| crystal | symmetry | case | functional | remark | calculated band gap [eV] | measured |
|---|---|---|---|---|---|---|
| TaNbMn2 | No. 123 | - | rev-vdW-DF2 | - | 0.00 | - |
| Au5Tl | Cmmm | - | LDA | - | 0.00 | - |
| InAl2GaP4 | No. 25 | - | HSE06 | - | 2.22 | - |
| Ag2HgGeS4 | I-42m | -3% biaxial strain in the (001) plane, other dimensions held | GLLB-SC | - | 1.25 | - |
| LaIr2Al2B | No. 123 | - | HSE06 | - | 0.00 | - |
| Sc3PdGa2 | No. 123 | - | rVV10 | - | 0.00 | - |
| Sc4Si3GeO14 | Pm | - | HSE06 | - | 6.47 | - |
| In5AlP6 | P3m1 | - | HSE06 | - | 1.72 | - |
| Ca2BiNbO6 | No. 12 | - | HSE06 | - | 2.93 | - |
| TiPt2Ge3 | No. 6 | on the lattice of HfPt2Ge3 | PBEsol | doubtful: it relaxed to a cell whose proportions differ from the given one's by over 8% | 0.00 | - |
| B1 aluminum nitride | - | +1.2% biaxial strain in the (001) plane | SCAN+rVV10 | - | 5.22 | unstrained AlN (phase not stated): band gap = 6.2 eV (298 K, second group's measurement, ±0.1 eV, optical absorption) |
| PbCaS2 | No. 166 | - | evGW@r²SCAN | - | 2.85 | - |
| cubic aluminum phosphide | - | - | TM | - | 1.58 | band gap = 2.5 eV (0 K) |
| CsNaCdO2 | No. 12 | - | MVS | - | 2.23 | - |
| HfNb2Au9 | No. 164 | - | LDA | - | 0.00 | - |
| Li3BiS4 | No. 121 | - | GW (G0W0@r²SCAN) | - | 2.57 | - |